Computed values

a shorted capacitor of tetragonal (P4mm) PbTiO3 (001) between Pt(001) electrodes, 13 cation planes thick, ending in TiO2, fcc Pt strained to fit the film, abrupt single-domain model | PBEsol with a finer k-mesh on r²SCAN+rVV10 geometries (remark: the same calculation in HSE06 missed its lab check; a band edge is near the Fermi level in r2SCAN+rVV10, so carriers may spill into the film) | φBn at the interface where P points from the electrode into the film: 0.64 eV | EC − EF at the interface that the polarisation points towards: 0.11 eV | depth of the valence-band maximum below the electrode Fermi level (P away from the interface): 1.03 eV | hole SBH at the interface on the head side of the polarization vector: 1.57 eV
a shorted capacitor of wurtzite Al0.75Y0.25N (0001) between Nb-ended NbN(111) electrodes, 8 cation planes thick, ordered alloy with zigzag chains of the rarer cation, rock-salt NbN strained to fit the film, abrupt single-domain model | PBEsol with a finer k-mesh on r²SCAN+rVV10 geometries (remark: the same calculation in HSE06 missed its lab check; the electrode is strained by up to 7.4%; an electrode reconstructed) | φBn at the interface where P points from the electrode into the film: 0.64 eV | EC − EF at the interface that the polarisation points towards: 0.92 eV | depth of the valence-band maximum below the electrode Fermi level (P away from the interface): 2.08 eV | hole SBH at the interface on the head side of the polarization vector: 1.80 eV